Computed values

1. Mo (molybdenum) [Im-3m, cubic], substitutional Al-Ti pair (both on Mo sites), 108-site supercell, 2.77 Å apart, on lattice sites 2.73 Å apart, sharing no host neighbours: r²SCAN relaxation volume difference ΔΩ_rel (pair minus sum of isolated defects) 0.3 Å³, largest displacement among the host lattice atoms 0.04 Å, QTAIM atomic charge q(Al) 0.91 e, d_min(Al-Mo) 2.76 Å, off-center displacement of Al 0.01 Å, QTAIM atomic charge q(Ti) 1.18 e